Calculated properties

r²SCAN+rVV10 gives Cd₆RhCl₃ (R3̄c, no. 167) an atomic volume of 24.6 Å^3/atom.
r²SCAN+rVV10 gives Cu₂Mn₃Te₄ (I4̄2m, no. 121) an atomic volume of 25.6 Å^3/atom.
r2SCAN predicts that GdAlF₆ (Fm3̄m, no. 225) has an atomic volume of 16.3 Å^3/atom.
r²SCAN+rVV10 predicts that K3ReH6 (Fm-3m) has an atomic volume of 15.2 Å^3/atom.